DFT results

Mg2Cd2InAsSe4 (space group R3m) was studied in DFT-r2SCAN, where its mass per unit volume equals 4.65 g/cm3, its energy above the lowest-energy combination of other phases equals 14 meV/atom and its cohesive energy per atom equals 3.05 eV atom⁻¹. Zr2V3Al (space group P63/mmc) was studied in DFT-r2SCAN, where its mass per unit volume equals 5.72 g/cm3, its energy above the lowest-energy combination of other phases equals 50 meV/atom, its cohesive energy per atom equals 4.98 eV atom⁻¹ and its electronic density of states at the Fermi level N(EF) equals 0.95 per eV per atom. Experimentally, ZnO (P63mc) has a density of 5.66 g/cm³ (300 K) and a cohesive energy of 174 kcal/mol. Within DFT-r2SCAN, ZnO (space group P42/mnm) is found to have a mass per unit volume of 5.47 g/cm3, an energy above the lowest-energy combination of other phases of 33 meV/atom and a cohesive energy per atom of 3.76 eV atom⁻¹. Within DFT-r2SCAN, Tm6C2O2N (space group P-3m1) is found to have a mass per unit volume of 10.41 g/cm3, an energy above the lowest-energy combination of other phases of 35 meV/atom and an electronic density of states at the Fermi level N(EF) of 0.28 per eV per atom. In the lab, Hg (I4/mmm) shows a density of 14.77 g/cm³ (β, tetragonal, from X-ray lattice constants). β-Hg (space group I4/mmm) was studied in vdW-DF-cx, where its mass per unit volume equals 13.54 g/cm3 and its electronic density of states at the Fermi level N(EF) equals 0.214 per eV per atom. MgZnTe2 (space group I-42d) was studied in DFT-r2SCAN, where its mass per unit volume equals 4.60 g/cm3, its energy above the lowest-energy combination of other phases equals 14 meV/atom and its cohesive energy per atom equals 2.73 eV atom⁻¹. Ca3VO4 (space group I4/mmm) was studied in r2SCAN+U, where its mass per unit volume equals 3.83 g/cm3 and its energy above the lowest-energy combination of other phases equals 52 meV/atom. Ni(ClO3)2 (space group P21/c) was studied in r2SCAN+U, where its mass per unit volume equals 3.00 g/cm3 and its energy above the lowest-energy combination of other phases equals 56 meV/atom. Pb6CdTe7 (space group R-3) was studied in r2SCAN+rVV10, where its mass per unit volume equals 8.03 g/cm3, its energy above the lowest-energy combination of other phases equals 24 meV/atom and its cohesive energy per atom equals 3.15 eV atom⁻¹. Within r2SCAN+rVV10, TaOCl2 (space group C2/m) is found to have a mass per unit volume of 5.59 g/cm3, an energy above the lowest-energy combination of other phases of -3 meV/atom and a cohesive energy per atom of 5.61 eV atom⁻¹. As measured, ZnSnP2 (chalcopyrite, I-42d) has a density of 4.53 g/cm³ (from lattice constants). ZnSnP2 (space group P-4m2) was studied in r2SCAN+rVV10, where its mass per unit volume equals 4.57 g/cm3 and its cohesive energy per atom equals 3.32 eV atom⁻¹. Within r2SCAN+rVV10, SrSnSe2 (space group C2/c) is found to have a mass per unit volume of 5.10 g/cm3 and a cohesive energy per atom of 4.10 eV atom⁻¹. Within r2SCAN+U, FeGaAl2O6 (space group R3) is found to have a mass per unit volume of 4.99 g/cm3 and an energy above the lowest-energy combination of other phases of 30 meV/atom. Within DFT-HSE06, Hf3Zr4SiO16 (space group P-42m) is found to have a mass per unit volume of 7.57 g/cm3 and an energy above the lowest-energy combination of other phases of 53 meV/atom. TlCuSe4 (space group P212121) was studied in r2SCAN+rVV10, where its mass per unit volume equals 6.25 g/cm3 and its cohesive energy per atom equals 3.04 eV atom⁻¹. Li4PdGeTe (space group R3m) was studied in DFT-r2SCAN, where its mass per unit volume equals 4.34 g/cm3, its energy above the lowest-energy combination of other phases equals 148 meV/atom, its cohesive energy per atom equals 3.04 eV atom⁻¹ and its electronic density of states at the Fermi level N(EF) equals 0.38 per eV per atom.